Calculated properties

r²SCAN gives orthorhombic ScSbO₄ (No. 65) a lowest thermal expansion in any direction at 300 K by r2SCAN of 0.5 10⁻⁶/K and a highest thermal expansion in any direction at 300 K by r2SCAN of 6.2 10⁻⁶/K.